Crystal  Symmetry  System  Functional  Result
C16H8N2  No. 2  -  HSE06+D3  CBM effective mass 2.15 m_0
Ca2CdPBi  No. 36  -  HSE06  mean atomic volume 27.2 Å^3/atom
LuZr4In  No. 65  -  PBEsol  mean atomic volume 22.7 Å^3/atom
ScCu2Co  P4/mmm  on the lattice of ScIr2Co  PBEsol+DMFT  maximum long-time d-shell magnetic moment in the paramagnetic phase 0.214 μ_B; largest instantaneous d-electron local moment 1.431 μ_B; quasiparticle mass renormalisation 1.269
Ca2Ag2MnNi7  Pm  -  MS-PBEl  DOS near E_F (about ±0.4 eV) 0.928 states/eV per atom; spin polarization near the Fermi level -31.28 %; maximum atom-resolved spin moment 3.785 μ_B
LiBSe2  No. 122  -  GW (G₀W₀@HSE06)  computed smallest direct gap 3.341 eV; median energy of optical excitations 7.377 eV
Ag2ZnSi2  C2/m  -  r2SCAN  DOS near E_F (about ±0.2 eV) 0.300 states/eV per atom
PtCu4In  No. 187  -  MACE-MPA-0 (machine-learned potential)  minimum optical phonon frequency ω_min at the Γ point (imaginary modes negative) -69.75 cm^-1
Nb3S5Se  P3m1  -  TM  computed bandgap 0.00 eV
NaIn2Br3  No. 12  C2-type order, 50% pairs of dissimilar atoms  HSE06  ΔE vs. Immm order 0.462 meV per atom
B5N3As2  No. 8  -  HSE06  computed smallest direct gap 1.049 eV
Ti2RhNiAg2Al2  F222  -  r2SCAN  DOS near E_F (about ±0.4 eV) 0.623 states/eV per atom; ΔE vs. P-4m2 order 86.40 meV per atom